Formula & Case & Method & Remark & Result \\
\hline
clean copper (111) surface & reaction Si(nBu)(OH)3 → Si(nBu)(OH)2* + OH* (Si(nBu)(OH)3 = butyltrihydroxysilane), 0.88 nm² cell & RPBE//r2SCAN+rVV10 & r2SCAN+rVV10 missed its lab check on barriers; crowded by its periodic images & ETS − EIS, with the adsorbed state as initial state (IS) 1.70 eV \\
an adlayer of TiCp on Si-terminated C54-TiSi2(111) & 1.36 nm² cell & rev-vdW-DF2 & lies above a mixture of thinner and denser layers in rev-vdW-DF2 & work function at an adsorbate density of 3.7 nm⁻² 3.87 eV; mean Bader partial charge summed over each adsorbate, at 3.7 adsorbates per square nanometer 0.68 e \\